Calculated properties

At the rev-vdW-DF2 on r²SCAN+rVV10 geometries level, the reaction Si-O + H2S → Si-SH + H-O of one molecule with one Si-O bond in SiO<sub>2</sub> with an amorphous structure (mean from a sample of 3 typical bonds) (remark: the same calculation in r2SCAN+rVV10 missed its lab check on reaction energies; a learned potential made the glass) shows an energy of reaction from the separated gas molecule and glass, negative when energetically favored of 1.36 eV.
At the RPBE//r²SCAN+rVV10 level, the reaction Cl(g) + H* → HCl(g) (abstraction by a radical) at a surface Si atom on H-passivated Si(110) (lateral cell area of 1.25 nm²) (remark: not checked against measurements) shows an overall reaction energy, from separated reactants to separated products of -1.16 eV, a product-complex energy relative to the separated reactants (products adsorbed, not yet desorbed) of -1.18 eV and a desorption energy of the gaseous product of 0.02 eV.
According to RPBE//rev-vdW-DF2, the reaction RuCl4* + AlCl2* → AlCl3* + RuCl3* on Al-terminated RuAl(100) (remark: this method puts whole depositions too far uphill; a bond is so stretched that an adsorbate may be little more than its pieces) has an energy change of the surface reaction, each species adsorbed on its own of -0.82 eV.
At the ωB97M-V//r²SCAN+rVV10 level, the reaction [C4H9O3P]H* + MoO2Cl2 → [C4H9O3P]MoO2Cl* + HCl at a full inhibitor layer of butylphosphonic acid (bound by BuPO3H2 + OH* → PC4H10O3* + H2O; 3.3 per nm²) on amorphous HfO<sub>2</sub> with 6.7×10¹⁴ OH/cm² (slab cell with a surface area of 1.19 nm²) (remark: not checked against measurements; one patch of a glass that a learned potential made; the separated products may be too high) shows an energy of the separated products relative to the separated reactants of -0.23 eV.
At the RPBE//rev-vdW-DF2 level, ZnCl + H → Zn + HCl (all species adsorbed on Mo(110)) (remark: this method puts whole depositions too far uphill) shows an energy change of the surface reaction, each species adsorbed on its own of 1.75 eV.
According to RPBE//rev-vdW-DF2, the reaction TiBr4* + SiI3* → TiBr3* + SiBrI3* on Si-terminated TiSi(210) (axes b < c < a) (remark: this method puts whole depositions too far uphill; an adsorbate has partly split) has an energy change of the surface reaction, each species adsorbed on its own of 0.00 eV.
According to optB88-vdW//rev-vdW-DF2, scission of surface-bound CH<sub>3</sub>C(C)CH into surface-bound CH<sub>3</sub>CC and CH on W(110) (remark: not checked against measurements) has an energy change of the surface reaction, each species adsorbed on its own of -1.21 eV.
According to HSE06-D3(BJ)//r²SCAN+rVV10 with a ωB97M-V cluster correction, the etch step (*Si)2GeCl2 → the surface without it + GeCl2(g) (GeCl2 leaving; once the site has reacted with 1 Cl2) on Si0.5Ge0.5(100)-(2×1), with one Cl on each dimer atom (at a site where one Ge atom starts bonded to Cl at 2.14, Cl at 2.24, Si at 2.37, Si at 2.46 Å, 1.22 nm² cell) (remark: r2SCAN+rVV10 missed its lab check on desorption; includes the strain of a crowded layer; one random arrangement of the alloy) has an energy of reaction with the products at infinite separation of 1.23 eV and a product desorption energy of 0.38 eV.
According to RPBE//rev-vdW-DF2, the elementary step CH<sub>2</sub>C(CH<sub>2</sub>)NH* + * → CH<sub>2</sub>C(CH<sub>2</sub>)N* + H* on θ-CuAl<sub>2</sub>(001) with Al termination (remark: not checked against measurements; the surface itself rearranges) has an energy change of the surface reaction, each species adsorbed on its own of 0.03 eV.
According to r²SCAN+rVV10//rev-vdW-DF2, Ta(NH)I<sub>2</sub>* → Ta(NH)I* + I* on the N-terminated ε-TaN(10-11) surface (remark: this method puts whole depositions too far uphill) has an energy change of the surface reaction, each species adsorbed on its own of -0.11 eV.
At the rev-vdW-DF2 level, the reaction CH2C(CH)NC(CH3)NC(CH2)CH2* → CH2C(CH2)NC(CH3)NCCH2* + CH* on Ni-terminated δ-Ni2Si(100) (axes b < a < c) (remark: not checked against measurements) shows an energy change of the surface reaction, each species adsorbed on its own of 0.76 eV.
According to r²SCAN+rVV10//rev-vdW-DF2, *CH<sub>3</sub>CH<sub>2</sub>CH<sub>2</sub> → *CH<sub>3</sub>CHCH<sub>2</sub> + *H over Ru(10-15) (remark: not checked against measurements) has an energy change of the surface reaction, each species adsorbed on its own of -0.64 eV.
According to r²SCAN on r²SCAN+rVV10 geometries, the reaction Ta-O + NH3 → Ta-NH2 + H-O of one molecule with one Ta-O bond in Ta<sub>2</sub>O<sub>5</sub> with an amorphous structure (mean from a sample of 3 typical bonds) (remark: the same calculation in r2SCAN+rVV10 missed its lab check on reaction energies; a learned potential made the glass; the search is unsure in glasses with a metal; at some sites the attacked bond doesn't fully break) has an energy of reaction from the separated gas molecule and glass, negative when energetically favored of 1.43 eV.
According to optB88-vdW//rev-vdW-DF2, the conversion of adsorbed Mo(NH<sub>3</sub>)I to adsorbed Mo(NH<sub>2</sub>)(HI) on Mo/N-terminated β-Mo<sub>2</sub>N(001) (remark: this method puts whole depositions too far uphill) has an energy change of the surface reaction, each species adsorbed on its own of 1.32 eV.
According to rev-vdW-DF2, cyclo[CH<sub>2</sub>CH<sub>2</sub>CH<sub>2</sub>CH<sub>2</sub>CH<sub>2</sub>CH]* → cyclo[CH<sub>2</sub>CH<sub>2</sub>CH<sub>2</sub>CH<sub>2</sub>CHCH]* + H* on Rh(211) (remark: not checked against measurements) has an energy change of the surface reaction, each species adsorbed on its own of -0.58 eV.
According to optB88-vdW//rev-vdW-DF2, the reaction HCl* + O* → OH* + Cl* on Al/Sc-terminated Al3Sc(111) (remark: not checked against measurements) has an energy change of the surface reaction, each species adsorbed on its own of -0.66 eV.